formula  system  method  remark  ionisation energy (from the bulk band edge, polarization's positive face) [eV]  ionisation energy (from the bulk band edge, polarization's negative face) [eV]
a free-standing (011) film of 8 cation layers cut from polar orthorhombic (Pca21) Hf0.5Zr0.5O2  polar axis c, Hf and Zr in alternate planes, with 2 × (F⁻ added on the positive face and O replaced by F on the negative face) per 37 Å² cell  HSE06 on r²SCAN+rVV10 geometries  this method missed its lab check; it may have no barrier to the lower form; only metastable; the k-mesh can miss a band edge  6.85  6.59